Simulation summary

polar orthorhombic (Pca21) ZrO₂, epitaxially strained to the (111) plane of the polar phase at +2% biaxial strain, in its own lowest-energy orientation
functional: r2SCAN+rVV10
mean atomic charge of Zr from Bader analysis: 2.69 e
mean atomic charge of O from Bader analysis: -1.35 e